TiMo5 [No. 65]
functional: r2SCAN
density: 9.364 g cm⁻³
mean NN distance: 2.708 Å
a-axis length: 4.444 Å
lattice parameter b: 9.460 Å
unit-cell parameter c: 4.451 Å
Ti-site bond length averaged over the 8 nearest neighbours: 2.738 Å

MgLa3O [No. 47]
functional: SevenNet-0 (machine-learned potential)
heat of formation: -1.12 eV atom⁻¹

CdPb3Se2Te2 [R3m]
functional: GFN1-xTB (tight binding)
atomic volume: 27.6 A^3/atom

Au5Zn3 [No. 123], at p = 10 GPa
functional: HSE06
DOS within ~0.2 eV of E_F: 0.180 states/eV per atom